First-principles data

* w-aluminum nitride, tantalum-on-aluminum substitution (Ta$_{Al}$), net charge +2 e: r2SCAN meta-GGA minimum principal value of the onsite force-constant tensor Φ$_{ii}$ of the tantalum atom 35.5 eV/Å², Ta self-force constant in the principal direction of intermediate stiffness 44.4 eV/Å², on-site IFC of Ta (stiffest axis) 44.4 eV/Å²
* H penetration into Ir(111), 15.5 at./nm² of adsorbed H (9 per simulation cell), surface-to-subsurface migration of the weakest-bound atom between its most stable sites, final depth up to 2.15 Å, others as surface spectators: BEEF-vdW on rescaled rev-vdW-DF2 geometries (remark: not checked against measurements; a lower route may have been missed) overall barrier height excluding zero-point energy 1.01 eV
* atomic Cl adsorbed on α-cristobalite SiO2(101) with 4.9 NH2 per nm², coverage 0.61 per nm²: r²SCAN+rVV10 (remark: the surface is metastable, as it has a lower form) E$_{def}$(surface) 0.27 eV, interaction energy of the deformed adsorbate and surface -1.22 eV, nonlocal dispersion contribution to the adsorption energy -0.11 eV, change in zero-point vibrational energy on adsorption 0.02 eV, highest normal-mode wavenumber of the adsorbate in the harmonic approximation 170 cm⁻¹
* all-amorphous ZrO$_{2}$-on-Al$_{2}$O$_{3}$ stack, Al atom (bonded to 5 O at 1.82 to 1.97 Å; 1.6 Å from the defect's centre; 0.1 Å into the amorphous ZrO2 from the interface) at an O vacancy (charge +1; spin moment 1 μB; 1.7 Å into the amorphous ZrO2 from the interface) in a stack: PBEsol ΔSCF on HSE06 geometries (remark: atoms' shifts narrowly missed their lab check; one small model of the interface; the mean of any spin-split line; includes a wider rearrangement of the stack; the carrier is trapped on other atoms nearby; the frozen core made Al's shifts 12% off in test molecules; includes this model's interface dipole) Al 2p core-level shift with respect to the mean binding energy in the interior of a-Al$_{2}$O$_{3}$ without the defect 0.34 eV
* the gas-phase dissociative electron attachment e⁻ + InF3(py) → InF3⁻ + pyridine, py: pyridine: PBE0-D3(BJ)//ωB97X-D3(BJ) (remark: not checked against measurements) 0 K thermochemical threshold energy -0.92 eV
* amorphous WO3 with 4.1 OH per nm² (a model of tungsten's native oxide), reaction O-H* + MoO2Cl2 → O-MoO2Cl* + HCl at a full inhibitor layer of bis(dimethylamino)dimethylsilane (bound by SiMe2(NMe2)2 + 2 H* → SiC4H13N* + C2H7N; 2.0 per nm²), less one molecule per cell,, 1.46 nm² cell, gas at 10 Pa: transition-state theory on rev-vdW-DF2//r²SCAN+rVV10 (remark: not checked against measurements; from a constrained structure, not a true saddle; one patch of a glass that a learned potential made; with estimated vibrations) Arrhenius activation energy of the surface reaction starting from the adsorbed state at 400 °C 0.47 eV, common logarithm of the forward reaction rate coefficient (per second, from the adsorbed state) at 400 °C 9.7, common logarithm of the rate coefficient for the reverse process (per second) at 400 °C 10.4, log10 of the reactive sticking probability at 400 °C -0.3
* aqueous [Zn(H2PO4)2(H2O)3], trigonal bipyramidal, singlet, ligand bound by 2 phosphoryl O, protonated at phosphoryl O ×4; ligand, in any protonation state: phosphate: B3LYP-D4/C-PCM with no outer waters shortest bond length from Zn to the ligand's phosphoryl O 1.985 Å, longest bond length from Zn to the ligand's phosphoryl O 2.002 Å, d$_{min}$(Zn–OH2) 2.062 Å, largest Zn–O$_{w}$ bond distance 2.159 Å
* Cu (copper) (space group Fm$\bar{3}$m), substitutional Al-Ti pair (both on Cu sites), supercell of 108 sites, pair distance 2.72 Å, ideal sites 2.53 Å apart, 4 shared host neighbours: r2SCAN meta-GGA relaxation volume difference ΔΩ$_{rel}$ (pair minus sum of isolated defects) 0.6 Å³, maximum displacement d$_{max}$ of the host atoms 0.08 Å, QTAIM atomic charge q(Al) 1.58 e, shortest Al-Cu interatomic distance 2.47 Å, off-center displacement of Al 0.10 Å, QTAIM atomic charge q(Ti) 1.34 e
* HfZrO$_{4}$ (HZO) (space group Pc), titanium-on-hafnium substitution (Ti$_{Hf}$), polar orthorhombic phase, Hf and Zr in alternate (001) planes, charge -1, spin 1/2, about C1 symmetry, nucleus: O with 2 Zr at 2.12 to 2.24 Å, 1 Ti at 2.14 Å and 1 Hf at 2.21 Å, 2.14 Å from the atom with the most spin: r²SCAN on HSE06 geometries ¹⁷O C$_{Q}$ -0.74 MHz, Voronoi spin population of the atom 0.015 electrons
* Br-terminated Si(001)-(2×1) except at the reaction site, reaction SiH2Cl2(g) → SiH2Cl* + Cl* (dissociative adsorption) at the two atoms of one dimer (bare Si and bare Si), in-plane supercell area 2.36 nm²: RPBE//r²SCAN+rVV10 (remark: not checked against measurements) E$_{ads}$ of the unreacted molecule (negative = bound) 0.17 eV, E(product) − E(separated reactants) -1.03 eV
* [GeCl$_{4}$(OH)$_{2}$]2− in water, octahedral, S = 0: B3LYP-D4/C-PCM with no outer waters bond distance d(O–H) for the H with the most positive atomic charge 0.971 Å, ZPE 81.7 kJ/mol, coordination number of the Ge center 6
* reaction RhCl(PF3)2* + Si* → Rh(PF3)2* + SiCl* on Si-terminated MnP-type RhSi(011) (axes b < a < c): harmonic transition-state theory on rev-vdW-DF2 (remark: this method missed its lab check on barriers) base-10 logarithm of the per-site reverse rate constant in s⁻¹ at 300 °C and unit coverages 7.5
* SiCl/MoSi$_{2}$(110) adlayer (tetragonal, Mo/Si-terminated substrate), slab cell with a surface area of 1.25 nm²: r²SCAN+rVV10//rev-vdW-DF2 (remark: not checked against measurements) integral formation energy per adsorbate at 0.8 nm⁻² coverage, vs. SiH$_{4}$(g), HCl(g) and H$_{2}$(g) -1.62 eV, integral formation energy per adsorbate at 3.2 nm⁻² coverage, vs. SiH$_{4}$(g), HCl(g) and H$_{2}$(g) -1.55 eV, integral formation energy per adsorbate at 5.6 nm⁻² coverage, vs. SiH$_{4}$(g), HCl(g) and H$_{2}$(g) -1.57 eV, integral formation energy per adsorbate at 7.2 nm⁻² coverage, vs. SiH$_{4}$(g), HCl(g) and H$_{2}$(g) -1.53 eV, integral formation energy per adsorbate at 8.0 nm⁻² coverage, vs. SiH$_{4}$(g), HCl(g) and H$_{2}$(g) -1.47 eV
* clean Ru(0001), reaction Ru(tmm)(CO)3 → C7H5O3Ru* + H* (by C-H scission; Ru(tmm)(CO)3 = tricarbonyl(trimethylenemethane)ruthenium) at a full inhibitor layer of methanesulfonic acid (bound by MeSO3H → CH3SO3* + ½ H2; 5.7 per nm²), in-plane cell area 1.57 nm²: optB88-vdW//r²SCAN+rVV10 (remark: not checked against measurements; a higher saddle may lie on the way; an inhibitor lifts off the surface, over an unknown barrier; includes a rearrangement of the surface; the inhibitors move aside, over an unknown barrier) apparent activation energy relative to the separated reactants 2.16 eV, activation barrier relative to the adsorbed state 2.69 eV, change in transition-state energy due to the inhibitor (inhibited − uninhibited, most favorable site on each) 4.89 eV
* a-InGaZnO$_{4}$ (low density, 5.53 g/cc), Ga atom (with a share of the trapped electrons; neighbours O at 1.85, 1.86 and 1.88 Å; nearest metal In at 2.69 Å; 1.16 Å from the defect) at an O vacancy (charge 0; the missing O was bonded to 2 In and 1 Ga; nearest metals Ga at 1.2 Å, In at 1.8 Å, In at 2.6 Å, Ga at 3.3 Å and Zn at 3.6 Å): HSE06 on r²SCAN geometries (remark: such values missed their lab check; a learned potential made the glass) C_Q (e²qQ/h) of ⁷¹Ga 10.0 MHz, asymmetry η$_{Q}$ of the quadrupole coupling tensor 0.66
* amorphous HfO2 on amorphous SiO2, Hf atom (bonded to 6 O at 2.01 to 2.46 Å; 6.0 Å into the amorphous HfO2 from the interface) in a stack: HSE06 ΔSCF (remark: atoms' shifts narrowly missed their lab check; one small model of the interface; the frozen core made Hf's shifts 21% too large in test molecules) core-level shift (CLS) of Hf 4f from its mean binding energy at interior sites of the amorphous HfO$_{2}$ 0.21 eV